Simulation summary

formula  space group  case  functional  remark  result
Ag3AuSn2  P-3m1, trigonal  lattice parameters set to Pd3AuSn2 values  MS0  -  near-Fermi-level density of states (DOS, window half-width ≈ 0.2 eV) 0.340 states/eV per atom
Pt2Mo-type MoNi2  -  -  LAK  doubtful: it includes the strain energy of another functional's geometry  enthalpy of formation 0.08 eV atom⁻¹
TiAgCu4  F-43m, cubic  -  WC  -  near-Fermi-level density of states (DOS, window half-width ≈ 0.2 eV) 0.686 states/eV per atom
ZrCu2Ni2Ga  Imm2, orthorhombic  -0.5% isotropic strain within the (001) plane  r2SCAN  -  d_max from Ga to its first coordination shell 2.985 Å; strain perpendicular to the (001) plane 0.623 %
ordered Mg0.25Zn0.75Se  Pm, monoclinic  -  r2SCAN  -  effective mass of electrons 0.15 m0
Cd2Hg2SeTe3  R3m  -  LDA  -  enthalpy of formation -0.25 eV atom⁻¹
W2Ru3Ir3  P-6m2, hexagonal  -  SOGGA  -  enthalpy of formation -0.28 eV atom⁻¹
ordered ZnGePSb0.5As0.5  P1, triclinic  -  WC  -  directionally averaged hole effective mass (harmonic mean) 0.096 m0